First-principles data

RbFe2F6 [P42/mmc] was studied in r²SCAN+U, where its strain at the best match to Fe(001) that keeps its symmetry equals 0.5 %.
Cs3Co5Fe2Se10 [I-4m2] was studied in DFT (r2SCAN), where its strain at the best match to Fe(001) that keeps its symmetry equals 2.7 %, its smallest cell that fits Fe(001) within 2% equals 140 Å² and its strain at the best simple match to Fe(001) equals 2.7 %.
Cu2Ni7O9 [I4/mmm] was studied in DFT (r2SCAN), where its strain at the best match to Fe(001) that keeps its symmetry equals 1.6 %, its smallest cell that fits Fe(001) within 2% equals 8.00 Å², its strain at the best simple match to Fe(001) that keeps its symmetry equals 1.6 % and its strain at the best simple match to Fe(001) equals 1.6 %.